Computed values

Calculations on W9Se6S11 (C2/m, monoclinic) with r2SCAN+rVV10 yield a shear modulus of 37 GPa and a modulus of elasticity in tension of 91 GPa.
Calculations on BaFe2B2 (I4/mmm, tetragonal) with DFT (r2SCAN) yield an E_f of -0.06 eV/atom.
Calculations on Lu3Bi5O12 (I-43m) with DFT (r2SCAN) yield an E_f of -2.24 eV/atom.
Calculations on interstitial H in ZrW2O8 (P213) with derived from HSE06, and from the study of a defect (r2SCAN, against HSE06's band edges) yield an energy of formation of singly positively charged hydrogen with the Fermi energy at the hydrogen donor level of 1.42 eV.
With r2SCAN+U+rVV10, we obtain for Tl16SrLa15Ti15VO64 (P4mm, tetragonal) a magnetization M of 0.00 μ_B/atom.
Calculations on Co2TaSbO6 (P-3) (scheme: MBD-FI, parts: layers) with HSE06+MBD-FI (on r2SCAN+U+rVV10's structures) yield an exfoliation energy E_exf from HSE06 with the MBD-FI dispersion correction of 13.7 meV Å⁻².
With DFT (r2SCAN), we obtain for KZr2Ir2Pt2AlAs2 (R-3m, rhombohedral) a cell volume per atom of 19.7 Å3/atom.
With r2SCAN+U, we obtain for CaPbFeAlO5 (P212121, orthorhombic) a K_0 of 115 GPa.
Calculations on Mg2CdP2 (I-42d, tetragonal) with DFT (r2SCAN) yield an E_f of -0.52 eV/atom.
With r2SCAN+rVV10, we obtain for the Au3Sn (0001) surface (P63/mmc, hexagonal) an E_vac − E_F of 4.86 eV.
Calculations on ordered CuGaTe1.5S0.5 (C2, monoclinic) with hybrid DFT (HSE06) yield a theoretical band-gap energy of 1.48 eV.
With DFT (r2SCAN), we obtain for SrTi3O7 (Cmce) a density ρ of 4.40 g cm⁻³ and a cohesive energy E_c of 6.60 eV/atom.
Calculations on V2W3O14 (P1, triclinic) with DFT (r2SCAN) yield an ε_∞ (r2SCAN) of 5.56.
With r2SCAN+rVV10, we obtain for Ca3YF9 (Pm-3m, cubic) a K_0 of 100 GPa.
With r2SCAN+rVV10, we obtain for the (0001) surface of AcAu2 (P6/mmm) an E_vac − E_F of 3.93 eV.
With r2SCAN+U, we obtain for YBi3O6 (Ia-3) a shear modulus of 15 GPa and a modulus of elasticity in tension of 45 GPa.